Simulation summary

RPBE on rescaled rev-vdW-DF2 geometries gives interstitial O in the Ru(0001) subsurface (1.7 O atoms/nm², most stable site 2.15 to 4.3 Å deep) (remark: the same calculation in rev-vdW-DF2 missed its lab check on pure metals) an oxygen absorption energy from H2O gas with release of H2 gas (positive = endothermic) of 4.04 eV and an E_rel with respect to O_ads of 4.28 eV.
BEEF-vdW on rescaled rev-vdW-DF2 geometries predicts that subsurface interstitial Cl under the Al-terminated RuAl(100) surface (1.4 Cl atoms/nm², most stable site up to 2.15 Å deep) (remark: the same calculation in rev-vdW-DF2 missed its lab check on pure metals; a host atom moved far off its site) has an E_abs of Cl (gas ref. HCl − 0.5 H2, exothermic negative) of 5.11 eV and an E_rel with respect to Cl_ads of 7.10 eV.
RPBE on rescaled rev-vdW-DF2 geometries predicts that N absorbed interstitially just under the Si-terminated (111) surface of TiSi2 (C54) (axes a < b < c, 1.5 N atoms/nm², most stable site up to 2.15 Å deep) (remark: the same calculation in rev-vdW-DF2 missed its lab check on pure metals; the clean surface is partly reconstructed) has a N absorption energy E_abs referenced to gas-phase NH3 − 3/2 H2 (negative values are exothermic) of 0.79 eV and an E_rel with respect to N_ads of 0.76 eV.
r2SCAN+rVV10 on rescaled rev-vdW-DF2 geometries gives subsurface interstitial H under the Si-terminated CoSi2(111) surface (2.0 H atoms/nm², most stable site 2.58 to 5.16 Å deep) (remark: the same calculation in rev-vdW-DF2 missed its lab check on pure metals; the thin clean slab is slightly more stable with its upper planes slid) an E_abs(H) vs. ½ H2(g) (exothermic if < 0) of 0.87 eV and an E_rel with respect to H_ads of 1.40 eV.
r2SCAN+rVV10 on rescaled rev-vdW-DF2 geometries gives subsurface interstitial O under the Cu(100) surface (1.7 O atoms/nm², most stable site 2.15 to 4.3 Å deep) (remark: the same calculation in rev-vdW-DF2 missed its lab check on pure metals) an oxygen absorption energy from H2O gas with release of H2 gas (positive = endothermic) of 2.38 eV and an E_rel with respect to O_ads of 2.29 eV.
RPBE on rescaled rev-vdW-DF2 geometries predicts that subsurface interstitial Cl under the Al/Ir-terminated IrAl(110) surface (2.0 Cl atoms/nm², most stable site 2.15 to 4.3 Å deep) (remark: the same calculation in rev-vdW-DF2 missed its lab check on pure metals; a whole plane shifted sideways, so it may depend on the slab's size) has an E_abs of Cl (gas ref. HCl − 0.5 H2, exothermic negative) of 8.14 eV and an E_rel with respect to Cl_ads of 8.67 eV.
r2SCAN+rVV10 on rescaled rev-vdW-DF2 geometries gives interstitial S in the subsurface of Ni/Si-terminated NiSi(111) (axes b < a < c, 1.3 S atoms/nm², most stable site up to 2.15 Å deep) (remark: the same calculation in rev-vdW-DF2 missed its lab check on pure metals; a whole plane shifted sideways, so it may depend on the slab's size; metastable, as a structure with a displaced host atom lies over 1 eV lower) a sulfur absorption energy from H2S gas with release of H2 gas (positive = endothermic) of 3.26 eV and an E_rel with respect to S_ads of 4.65 eV.
RPBE on rescaled rev-vdW-DF2 geometries gives B at a subsurface interstitial site of Al-terminated Al3Ta(110) (1.4 B atoms/nm², most stable site 2.15 to 5 Å deep) (remark: the same calculation in rev-vdW-DF2 missed its lab check on pure metals) a B absorption energy E_abs referenced to gas-phase BH3 − 3/2 H2 (negative values are exothermic) of 0.42 eV and an E_rel with respect to B_ads of -0.38 eV.